Calculations on Sb$_2$AsSe$_2$ (space group C2/m) (temp. 600 K) with r2SCAN+rVV10 yield a 50% quantile of the κ$_L$-weighted phonon frequency distribution of 30 cm^-1 and a 90% quantile of the κ$_L$-weighted phonon frequency distribution of 82 cm^-1.
Calculations on Li2AgSbS4 (space group I-4) (at 300 K) with r2SCAN yield a 50% quantile of the κ$_L$-weighted phonon frequency distribution of 22 cm^-1 and a 90% quantile of the κ$_L$-weighted phonon frequency distribution of 73 cm^-1.
With r2SCAN+U, we obtain for MnVO$_4$ (space group Imma) (temp. 600 K) a 50% quantile of the κ$_L$-weighted phonon frequency distribution of 106 cm^-1 and a 90% quantile of the κ$_L$-weighted phonon frequency distribution of 388 cm^-1.
Calculations on Mg$_5$TeSe$_4$ (space group I$\bar{4}$m2) (temp. 300 K) with r2SCAN+rVV10 yield a 50% quantile of the κ$_L$-weighted phonon frequency distribution of 50 cm^-1 and a 90% quantile of the κ$_L$-weighted phonon frequency distribution of 97 cm^-1.
Calculations on CaNiPd$_3$O$_8$ (space group R$\bar{3}$m) (temp. 600 K) with r2SCAN+U yield a 50% quantile of the κ$_L$-weighted phonon frequency distribution of 81 cm^-1 and a 90% quantile of the κ$_L$-weighted phonon frequency distribution of 223 cm^-1.
Calculations on CuMn2InSe4 (space group I-42m) (at 300 K) with r2SCAN+rVV10 yield a 50% quantile of the κ$_L$-weighted phonon frequency distribution of 30 cm^-1 and a 90% quantile of the κ$_L$-weighted phonon frequency distribution of 70 cm^-1.
Calculations on neodymium oxyselenide (space group P$\bar{3}$m1) (temp. 600 K) with r2SCAN yield a 50% quantile of the κ$_L$-weighted phonon frequency distribution of 77 cm^-1 and a 90% quantile of the κ$_L$-weighted phonon frequency distribution of 129 cm^-1.
Calculations on SrBiMnFeO$_6$ (space group R3) (temp. 300 K) with r2SCAN+U yield a 50% quantile of the κ$_L$-weighted phonon frequency distribution of 47 cm^-1 and a 90% quantile of the κ$_L$-weighted phonon frequency distribution of 227 cm^-1.